First-principles data

Q: What does DD-RSH-CAM give for the La_Al defect in corundum (alumina) (remark: a further charge may be stable)?
A: The highest stable charge state is 2 e.

Task: estimate the r²SCAN with HSE06 band edges result for interstitial Mn in ScAl7N8 (space group Cm) (an ordered alloy) (remark: a lower state may be missing).
Answer: highest stable charge state 4 e and lowest charge state that is stable -1 e

Q: What does HSE06 give for the Pt_Al defect in ordered In0.125Al0.875N (space group Cm, No. 8) (an ordered alloy, on the 2a site with 4 N neighbours at a mean 1.91 Å)?
A: The highest stable charge state is 2 e and the lowest charge state that is stable is -3 e.

Task: estimate the DD-RSH-CAM result for the Al_Mg defect in ordered Mg0.25Zn0.75Se (space group P-43m, No. 215) (an ordered alloy) (remark: this method missed its lab check).
Answer: highest stable charge state 1 e and lowest charge state that is stable 0.00 e

Q: What does HSE06 give for the Cd_Mo defect in 2H-molybdenum diselenide?
A: The highest stable charge state is 0.00 e.

Q: What does r²SCAN+rVV10 with HSE06 band edges give for the Nb_As defect in monoclinic arsenic triselenide (on the 4e site with 3 Se neighbours at a mean 2.43 Å)?
A: The highest stable charge state is 2 e and the lowest charge state that is stable is -2 e.

Q: What does HSE06 give for the In_Mg defect in ordered Mg0.75Cd0.25Te (space group P-43m, No. 215) (an ordered alloy) (remark: this method missed its lab check)?
A: The highest stable charge state is 1 e and the lowest charge state that is stable is -1 e.

Task: estimate the r²SCAN with HSE06 band edges result for the Rh_Ga defect in luzonite Ga0.75Al0.25As (an ordered alloy) (remark: a charge may not be stable).
Answer: highest stable charge state 2 e and lowest charge state that is stable -2 e

Task: estimate the r²SCAN with HSE06 band edges result for K on Mg's site in MgZnO2 (space group Pmc21) (an ordered alloy) (remark: a further charge may be stable; this method missed its lab check).
Answer: highest stable charge state 0.00 e and lowest charge state that is stable -1 e

Q: What does DD-RSH-CAM give for the Ag_Hf defect in ordered Hf0.5Zr0.5O2 (space group P21, No. 4) (an ordered alloy)?
A: The highest stable charge state is 1 e and the lowest charge state that is stable is -3 e.

Q: What does DD-RSH-CAM give for the Mo_In defect in ordered In0.5Al0.5P (space group P-4m2, No. 115)?
A: The highest stable charge state is 1 e and the lowest charge state that is stable is -1 e.

Task: estimate the HSE06 result for Co on Y's site in YAG (Y3Al5O12) (space group Ia-3d) (remark: the carriers may be the host's own; a charge may not be stable; this method missed its lab check).
Answer: highest stable charge state 2 e

Q: What does r²SCAN with HSE06 band edges give for the Gd_Sn defect in Zn2SnO4 (zinc orthostannate) (space group P4122, No. 91) (remark: this method missed its lab check)?
A: The highest stable charge state is 1 e and the lowest charge state that is stable is -1 e.

Task: estimate the r²SCAN with HSE06 band edges result for interstitial Au in α-AlF3 (space group R-3c) (remark: a lower state may be missing).
Answer: highest stable charge state 2 e

Task: estimate the DD-RSH-CAM result for the P_i defect in β-molybdenum disilicide (remark: a lower state may be missing; a charge may not be stable; a further charge may be stable; this method missed its lab check).
Answer: highest stable charge state 1 e

Task: estimate the r²SCAN with HSE06 band edges result for interstitial Au in cubic SrTiO3 (space group Pm-3m) (remark: a further charge may be stable; a lower state may be missing).
Answer: highest stable charge state 3 e and lowest charge state that is stable 1 e